DFT results

Calculations on VPd2Cd (Cmmm) with SevenNet-0 (machine-learned potential) yield a highest Γ-point phonon frequency of the simulation cell of 244.5 1/cm.
With r²SCAN, we obtain for Rb2PdH4 (rubidium palladium hydride) (P42/mnm, No. 136) a highest Γ-point phonon frequency of the simulation cell of 1875 1/cm.
With r²SCAN, we obtain for CsRhS2 (cesium rhodium sulfide) (Immm, No. 71) a highest Γ-point phonon frequency of the simulation cell of 413.3 1/cm.
With PBEsol, we obtain for Ag2GaBTeSe3 (P1) a highest Γ-point phonon frequency of the simulation cell of 556.0 1/cm, a mixing enthalpy with respect to I-4 Ag2GaBSe4 and I-4 Ag2GaBTe4 of 6.859 meV per atom and a harmonic mean of the directional hole effective masses of 0.208 mₑ.
Calculations on Hf2ZrRu3Fe3Si3 (Imm2, No. 44) with HSE06 yield a highest Γ-point phonon frequency of the simulation cell of 347.8 1/cm and a mixing enthalpy with respect to F-43m ZrRuFeSi and F-43m HfRuFeSi of -0.194 meV per atom.
With r²SCAN, we obtain for PbMgCd2TeSSe2 (P1, No. 1) a highest Γ-point phonon frequency of the simulation cell of 323.3 1/cm and a mixing enthalpy with respect to Cm PbCd3TeSSe2 and Cm PbMg3TeSSe2 of -0.081 meV per atom.
Calculations on ordered Al0.5In0.5N (P-4m2, No. 115) with r²SCAN yield a highest Γ-point phonon frequency of the simulation cell of 661.9 1/cm and a mixing enthalpy with respect to F-43m AlN and F-43m InN of 62.31 meV per atom.
With HSE06, we obtain for BaPbTi3O8 (barium lead titanium oxide) (Cm, No. 8) a highest Γ-point phonon frequency of the simulation cell of 708.2 1/cm.
With r²SCAN, we obtain for Li2CaMgBr4Cl2 (P1, No. 1) a highest Γ-point phonon frequency of the simulation cell of 292.4 1/cm and a mixing enthalpy with respect to R3 Li2CaMgCl6 and R3 Li2CaMgBr6 of 4.340 meV per atom.
Calculations on cuprous chromite (Cmcm, No. 63) (pressure: 1.5 GPa) with MACE-MPA-0+D3(BJ) (machine-learned potential) (remark: doubtful) yield a highest Γ-point phonon frequency of the simulation cell of 658.9 1/cm.
Calculations on zinc selenide (P6422, No. 181) with Stillinger-Weber (force field) yield a highest Γ-point phonon frequency of the simulation cell of 281.6 1/cm.
Calculations on ordered Si1.5Ge1.5N4 (Cc, No. 9) with PBEsol yield a highest Γ-point phonon frequency of the simulation cell of 979.5 1/cm and a mixing enthalpy with respect to P31c Si3N4 and P31c Ge3N4 of 0.537 meV per atom.
With r²SCAN, we obtain for In4AlGaAs4Sb2 (P1, No. 1) a highest Γ-point phonon frequency of the simulation cell of 336.8 1/cm and a mixing enthalpy with respect to Cm In2AlAs2Sb and Cm In2GaAs2Sb of 0.596 meV per atom.
With PET-MAD-S 1.6 (machine-learned potential), we obtain for orthorhombic cadmium titanate (Pnma, No. 62) a highest Γ-point phonon frequency of the simulation cell of 770.2 1/cm.
With PBEsol, we obtain for Au2Ag8InSb (C2/m) a highest Γ-point phonon frequency of the simulation cell of 163.4 1/cm.
Calculations on La3LuS4TeSe (P1, No. 1) with HSE06 yield a highest Γ-point phonon frequency of the simulation cell of 305.1 1/cm and a mixing enthalpy with respect to C2/m Lu4S4TeSe and C2/m La4S4TeSe of 19.90 meV per atom.